Computed values

* Cu (space group Fm-3m), Mg-B pair (Mg on Cu's site and interstitial B), 108-site supercell, 2.27 Å apart, sharing 4 host neighbours, B beside 5 Cu: PBEsol on rescaled r²SCAN geometries (remark: not checked against measurements; the lone B has another site of nearly the same energy) E_bind (> 0 attractive, < 0 repulsive) -0.290 eV